{"compound": "Sc3HfO", "space_group": "P4/mmm", "method": "r2SCAN+rVV10", "computed bandgap energy [eV]": 0.00}
{"compound": "SnAl2O5", "space_group": "Pnnm, No. 58", "method": "HSE06", "computed bandgap energy [eV]": 4.37}
{"compound": "CrIn3Mg2S8", "space_group": "R-3m, No. 166", "method": "r2SCAN", "computed bandgap energy [eV]": 1.89}
{"compound": "CrSiSe3", "space_group": "R-3, No. 148", "method": "HSE06", "computed bandgap energy [eV]": 2.06}
{"compound": "KZn4Sb3O12", "space_group": "R3", "method": "HSE06", "computed bandgap energy [eV]": 3.75}
{"compound": "ZnHo2Sb4", "space_group": "P-4m2, No. 115", "method": "r2SCAN", "remark": "4f levels left out", "computed bandgap energy [eV]": 0.00}
{"compound": "Ta7SrO9", "space_group": "P4/mmm, No. 123", "method": "r2SCAN", "computed bandgap energy [eV]": 0.00}
{"compound": "WGd6O12", "space_group": "R-3, No. 148", "method": "r2SCAN", "computed bandgap energy [eV]": 3.28}